Simulation summary

* La1 Mg2 Pt2 (I4/mmm, No. 139): DFT (r2SCAN) D(EF) with spin-orbit interaction 0.42 per eV per atom, cohesive energy per atom with spin-orbit coupling (SOC) 4.46 eV atom⁻¹